Computed values

- Tl3CdNi2F9 in P-3m1: HSE06 theoretical least direct gap 4.80 eV, theoretical band gap with spin-orbit coupling 4.56 eV